Computed values

SrY2F8 (P4/mmm), O substituting for F, 1 in 24 by r2SCAN+rVV10 => ΔE_sub 3.95 eV
Ge3 Mo1 Si1 W1 (#38), Si_W⁰, supercell size: 36 atoms, reference: pure elements by DFT-PBEsol => formation energy 3.72 eV
B2 Ta2 W1, slab cut parallel to the (100) plane, thickness ≈ 12 Å, indices referred to the ordered cell, Ti substituted for the outermost Ta by DFT-r2SCAN => DOS near EF (about ±0.2 eV) 0.470 states/eV per atom
In2 Mg6 Pt1 (#157), Zn_Pt, 1 out of 6 by optB88-vdW (remark: doubtful: it includes the strain energy of another functional's geometry) => ΔE_sub 1.90 eV
Al4 Cu2 Ti3 (#12), (001) surface, film thickness 20.3 Å by DFT-PBEsol => specific surface energy 1.83 J/m^2
ZrSi2 (Cmcm), Mn substituting for Si (next to 2 Si and 6 Zr), 1 in 36 by DFT (LDA) => DOS near EF (about ±0.4 eV) 0.260 states/eV per atom, spin polarization P close to the Fermi level 1.30 %, net spin magnetisation per cell 3.708 Bohr magnetons, maximum local spin moment 3.486 Bohr magnetons
Au4 Ca5 Ge1 (#123) by SOGGA (remark: doubtful: it includes the strain energy of another functional's geometry) => enthalpy of formation -0.64 eV per atom
Ba5Ga5Sn (P-6m2), Pb substituting for Ga (3-fold site), 1 in 20 by SevenNet-0 (machine-learned potential) => ΔE_sub -0.05 eV
Heusler TaCo2Al, Y_Ta, 1 out of 8 by DFT-PBEsol => ΔE_sub 0.55 eV
Y4Ru3Ni (I4/mmm), (100) surface, 4.7 Å film by DFT-PBEsol => workfunction 2.93 eV
Hf6GaP2 (P-62m), (10-10) surface, 6.2 Å film by HISS => calculated bandgap 0.00 eV
Sn2GeBr6 (P-31m) by rev-vdW-DF2 => shear modulus (VRH average) 7.67 GPa, Hill-averaged Young's modulus 19.92 GPa, elastic stiffness constant C11 34.86 GPa, elastic stiffness constant C12 12.36 GPa, elastic stiffness constant C13 10.07 GPa, elastic stiffness constant C33 20.03 GPa
Cu6 Mg1 O8 (#225), O_i⁰, 30-site supercell by DFT-HSE06 => DOS near EF (about ±0.4 eV) 0.347 states/eV per atom
Ti2Si5C7 (R3m) by DFT-HSE06 => calculated largest spacing between adjacent energy levels near the Fermi level 1.737 eV, calculated HOMO-LUMO gap 1.737 eV
Cs2 K1 Rb1 Se5 Te1 (#8) by r2SCANh (remark: doubtful: it includes the strain energy of another functional's geometry) => mixing energy relative to Cs2KRbTe6 and Cs2KRbSe6 in the Cm structure -26.65 meV per atom
Ge1 Ir1 Sr2 (#38), v_Ir⁰, 32-site supercell by DFT-PBEsol => DOS near EF (about ±0.4 eV) 0.623 states/eV per atom
Br1 Cl1 Na2 (#123) by DFT-PBEsol => average volume per atom 24.2 Å^3/atom
Pd1 Zn5 (#189), (10-10) surface, film thickness 12.2 Å by DFT-HSE06 => DOS near EF (about ±0.2 eV) 0.182 states/eV per atom
B8 AlAs by HSE03 => DOS near EF (about ±0.4 eV) 0.164 states/eV per atom
Al6 Cu5 Rh1 (#65), (010) surface, film thickness 12.6 Å by DFT-PBEsol => DOS near EF (about ±0.2 eV) 0.254 states/eV per atom
Co3 Fe4 Ni2 Pt1 (#38) by HISS => DOS near EF (about ±0.2 eV) 0.270 states/eV per atom, spin polarization P close to the Fermi level -25.65 %, maximum local spin moment 3.388 Bohr magnetons
Co1 Ge1 Mn1 Ti1 (#216) by SevenNet-0 (machine-learned potential) => min. optical phonon freq. at Γ (imag. as negative) 94.88 1/cm
Mo8P5 (Pm), neutral Mo vacancy (site 5 of 8), 26-atom cell by DFT (LDA) => DOS near EF (about ±0.4 eV) 0.602 states/eV per atom
Au3 Ga4 Mg1 Sr2 (#115), Mg_i⁰, 30-site supercell by r2SCAN-L => DOS near EF (about ±0.4 eV) 0.454 states/eV per atom
In7 Te10 (#155) by PBE0 => calculated largest spacing between adjacent energy levels near the Fermi level 2.440 eV, calculated HOMO-LUMO gap 2.440 eV
TlHClBr (Cm), (010) surface, 12.5 Å film by DFT-HSE06 => IP 6.56 eV
Ru1 Si1 Ta1 (#11) by DFT-PBEsol => K0 256 GPa
Mg1 P1 Pd3 (#11) by SOGGA => calculated bandgap 0.00 eV
C2 Ge1 Mn6 Si1 (#121) by DFT-PBEsol (remark: doubtful) => magnetization M 0.17 μB per atom
MnCo2Ge (Fm-3m), Cr substituting for Co, 1 in 16 by DFT-r2SCAN (remark: doubtful: it includes the strain energy of another functional's geometry) => ΔE_sub 0.36 eV
Be1 Na2 S2 (#15), P_S, 1 out of 12 by DFT-HSE06 => lattice constant a 8.138 angstrom, lattice parameter b 11.28 angstrom, cell parameter along the c axis 5.504 angstrom, average distance from the impurity site to the 2 nearest atoms 2.192 angstrom, change in average atomic volume 0.997 %
MgCd2HgTe4 (Amm2), Ga substituting for Cd, 1 in 8 by DFT-PBEsol => ΔE_sub 0.85 eV